Computed values

formula  space group  system  functional  remark  result
intermetallic Ti2Mo2Ru  I4/mmm  -  vdW-DF2  doubtful: it includes the strain energy of another functional's geometry  E_f -0.39 eV per atom
intermetallic TiCu7  Fm-3m  -  DFT (PBEsol)  -  density of electronic states g(E) within roughly 0.2 eV on either side of the Fermi level 0.721 states/eV per atom; spin polarization ratio near the Fermi energy 51.02 %; largest atomic spin magnetic moment 0.473 μ_B
gold aluminum selenide AuAlSe2  P4_2/m  -  r2SCAN meta-GGA  -  mass density 5.433 g/cc; mean NN distance 2.432 Å; a-axis lattice constant 6.091 Å; lattice constant c 6.291 Å
Sc5C3N  P6_3mc  -  r2SCAN meta-GGA  -  lowest Γ-point phonon frequency excluding acoustic modes (imaginary reported as negative) 40.77 cm^-1
calcium niobium oxide Ca2NbO3  C2/m  -  MACE-MPA-0 (machine-learned potential)  -  G_Hill 79.17 GPa; E_VRH 202.8 GPa; c11 245.4 GPa; c12 95.76 GPa; c13 108.7 GPa; c33 272.2 GPa
cadmium mercury selenide Cd3Hg2Se5  R3m  -  r2SCAN meta-GGA  -  a-axis lattice constant 4.356 Å; lattice constant c 53.19 Å; mass density 6.461 g/cc; mean NN distance 2.661 Å; minimum first-shell distance around Hg 2.673 Å; longest Hg–X distance (X = first-shell neighbor) 2.676 Å
In2Al2SbAs3  P-4m2  uniaxial [001] strain of +1.5%  DFT (PBEsol)  -  strain energy per atom 0.955 meV atom⁻¹; uniaxial stress σ (positive in tension) 0.778 GPa
platinum boride Pt2B  Pnnm  -  PET-MAD-S 1.6 (machine-learned potential)  -  Debye temperature from elastic constants 272.4 K
intermetallic NbRh4Al5  P4/mmm  lattice fixed to that of NbNi4Al5  BEEF-vdW  -  density of electronic states g(E) within roughly 0.2 eV on either side of the Fermi level 0.296 states/eV per atom
D019 WCo3  P63/mmc  -  HSEsol  -  calculated VBM–CBM gap 0.00 eV
Ag2GeSTe2  P3m1  -  r2SCAN meta-GGA  -  E_f -0.03 eV per atom
calcium lanthanum ruthenium oxide Ca2LaRuO6  P-1  lattice fixed to that of Ba2LaRuO6  r2SCAN meta-GGA  -  magnetic moment per atom 0.30 Bohr magnetons per atom